nickel gallium silicide (Ni4Ga3Si) (R3, rhombohedral)
functional: G₀W₀@r2SCAN
hot-electron lifetime at 2 eV (G0W0): 10.3 fs
G0W0 electron inelastic scattering length at 2 eV: 6.1 nm
G0W0 electron inelastic scattering length at 5 eV: 2.7 nm
τ_h at 2 eV (G₀W₀): 10.2 fs
inelastic scattering length of holes at 2 eV in the G0W0 approximation: 0.8 nm

A15 trimolybdenum silicide
functional: G₀W₀@r2SCAN
hot-electron lifetime at 2 eV (G0W0): 10.5 fs
G0W0 electron inelastic scattering length at 2 eV: 3.8 nm
G0W0 electron inelastic scattering length at 5 eV: 1.0 nm
τ_h at 2 eV (G₀W₀): 15.8 fs
inelastic scattering length of holes at 2 eV in the G0W0 approximation: 4.4 nm

strontium rhenium nitride (Sr3ReN4) (Fmm2, orthorhombic)
functional: G₀W₀@r2SCAN
hot-electron lifetime at 2 eV (G0W0): 1.4 fs
G0W0 electron inelastic scattering length at 2 eV: 0.4 nm
G0W0 electron inelastic scattering length at 5 eV: 0.3 nm

lanthanum cobalt silicide (LaCoSi2) (Cmcm, orthorhombic)
functional: G₀W₀@r2SCAN
hot-electron lifetime at 2 eV (G0W0): 8.5 fs
G0W0 electron inelastic scattering length at 2 eV: 3.0 nm
G0W0 electron inelastic scattering length at 5 eV: 0.9 nm
τ_h at 2 eV (G₀W₀): 2.6 fs
inelastic scattering length of holes at 2 eV in the G0W0 approximation: 0.61 nm